Computed values

ferroelectric orthorhombic (Pca2_1) HfO2(001) sandwiched between short-circuited Si-terminated WSi2(001) electrodes, 8 cation planes thick, tetragonal WSi2 strained to fit the film, abrupt single-domain model, polarization counted from cubic fluorite, at the interface that the polarization points toward by r2SCAN+rVV10 (remark: not checked against measurements; the film reconstructed here) → areal density of contacts from the film's O to the electrode's Si 3.8 per nm², shortest length of contacts from the film's O to the electrode's Si 1.71 Å, mean length of contacts from the film's O to the electrode's Si 1.71 Å, areal density of contacts from the film's Hf to the electrode's Si 17.2 per nm², shortest length of contacts from the film's Hf to the electrode's Si 2.64 Å, mean length of contacts from the film's Hf to the electrode's Si 2.94 Å
ferroelectric orthorhombic (Pca2_1) ZrO2(001) sandwiched between short-circuited Si-terminated CoSi2(001) electrodes, 8 cation planes thick, fluorite-type CoSi2 strained to fit the film, abrupt single-domain model, polarization counted from cubic fluorite, at the interface that the polarization points toward by r2SCAN+rVV10 (remark: not checked against measurements) → areal density of contacts from the film's O to the electrode's Si 7.5 per nm², shortest length of contacts from the film's O to the electrode's Si 1.72 Å, mean length of contacts from the film's O to the electrode's Si 1.72 Å, areal density of contacts from the film's Zr to the electrode's Si 30.0 per nm², shortest length of contacts from the film's Zr to the electrode's Si 2.83 Å, mean length of contacts from the film's Zr to the electrode's Si 2.95 Å
a shorted capacitor of tetragonal (P42/nmc) Hf0.5Zr0.5O2 (100) between Si-ended CoSi2(001) electrodes, 8 cation planes thick, ordered alloy, clamped to the polar phase's lattice, pseudocubic indices, fourfold axis in the plane along the polar phase's long axis, fluorite-type CoSi2 strained to fit the film, abrupt single-domain model, at the wider of its two interfaces by r2SCAN+rVV10 (remark: not checked against measurements; the electrode is strained by up to 5.1%; the film didn't stay uniform, so its phase and any polarization are only the starting ones; the film reconstructed here) → areal density of contacts from the film's O to the electrode's Si 7.6 per nm², shortest length of contacts from the film's O to the electrode's Si 1.68 Å, mean length of contacts from the film's O to the electrode's Si 1.69 Å, areal density of contacts from the film's Zr to the electrode's Si 15.1 per nm², shortest length of contacts from the film's Zr to the electrode's Si 2.92 Å, mean length of contacts from the film's Zr to the electrode's Si 3.05 Å